Calculated properties

Formula	Case	Theory	Remark	Result
polar o-phase (Pca21) HfO2 (100) film with 6 layers of metal ions and vacuum on both sides	polar axis c, 1×2 cell, bare, doped with 2 N for O and 1 O vacancy per 51 Å² cell, dopants in the middle layers	r2SCAN on r2SCAN+rVV10 geometries	not checked against measurements; the doped film is only metastable	nitrogen doping energy ΔE for film + NH3 → doped film + H2O 3.422 eV per N; absolute change in vacuum-level offset upon doping 0.16 eV
polar o-phase (Pca21) Hf0.5Zr0.5O2 (001) film with 6 layers of metal ions and vacuum on both sides	polar axis c, Hf and Zr in alternate planes, 1×2 cell, with 2 × (OH⁻ added on the positive face and H⁺ added on the negative face), doped with 2 N for O and 1 O vacancy per 53 Å² cell, dopants in the outermost cation layer at the polarization's positive face	LDA on r2SCAN+rVV10 geometries	not checked against measurements; includes a lasting rearrangement of the host	nitrogen doping energy ΔE for film + NH3 → doped film + H2O 2.311 eV per N
polar o-phase (Pca21) ZrO2 (001) film with 6 layers of metal ions and vacuum on both sides	polar axis c, 1×2 cell, with 2 × (OH⁻ added on the positive face and H⁺ added on the negative face), doped with 2 N for O and 1 O vacancy per 53 Å² cell, dopants in the middle layers	r2SCAN+rVV10	not checked against measurements; the doped film is only metastable	nitrogen doping energy ΔE for film + NH3 → doped film + H2O 3.174 eV per N